First-principles data

crystal & symmetry & method & effective mass of electrons at an angle of 3° to the crystallographic c axis [m_e] & electron m* (∥ b) [m_e] & CB effective mass m$_e$* at 3° from the a* direction [m_e] \\
\hline
RbKV2O6 & C2/c & DFT-r2SCAN & 3.2 & 7.4 & 12 \\